## Cu4CaAs2 (R-3m)
r2SCAN+rVV10 results
rigidity modulus: 24 GPa
elastic modulus (E): 67 GPa

## YSe2 (Immm)
DFT (r2SCAN) results
E_f: -1.80 eV per atom

## AlW3O8 (P-1)
r2SCAN+U results
bulk modulus B_0: 224 GPa

## Mo2Cs3N5 (I4_1)
DFT (r2SCAN) results
calculated density: 4.77 g cm⁻³
energy relative to competing phases: 27 meV per atom
cohesion energy: 4.28 eV per atom

## Al3CuSb2Te2 (P-4m2)
hybrid DFT (HSE06) results
aa component of the lattice thermal conductivity tensor at 300 K (phonon Boltzmann equation, DFT-HSE06): 16.20 W/m·K
lattice thermal conductivity κ_b at 300 K from HSE06 BTE calculations: 16.20 W/m·K
phonon thermal conductivity along c at 300 K from Boltzmann transport calculations with the HSE06 hybrid functional: 9.66 W/m·K
κ-weighted median phonon MFP (HSE06, BTE, 300 K): 140.3 nm
isotopically pure mean κ_L at 300 K (HSE06, BTE): 14.38 W/m·K
4ph share of the total scattering rate of heat-carrying phonons at 300 K (HSE06 phonon BTE): 16.9 %

## Ca3SnF2 (Pnma), temperature: 600, bands: hse06, carriers: holes, doping: 19
perturbation theory (r2SCAN) results
electronic relative permittivity ε_el provided to AMSET: 9.1

## scheelite-type HfSiO4 (I41/a), (001) surface
DFT (r2SCAN) results
ionisation energy: 7.77 eV

## WVO4 (C2/m)
r2SCAN+U results
net magnetic moment μ: 0.00 μ_B/atom

## CdMg5S6 (C2/m)
Boltzmann transport with scattering in proportion to the density of states (r2SCAN's bands fitted to HSE06's, with spin-orbit coupling) results
thermopower at 600 K for electron doping of 10²¹ cm⁻³ in the DOS scattering model: -14 μV K⁻¹
thermoelectric power for 10²¹ holes/cm³ at 600 K assuming a relaxation time inversely proportional to the density of states: 3 μV K⁻¹

## GaCo4Fe7 (P-1)
DFT (r2SCAN) results
bulk modulus B_0: 183 GPa

## SrTb2Se4 (Pnma)
hybrid DFT (HSE06) results
remark: 4f levels left out
calculated bandgap: 2.18 eV

## GdAuTe2 (C2/m)
DFT (r2SCAN) results
rigidity modulus: 16 GPa
elastic modulus (E): 42 GPa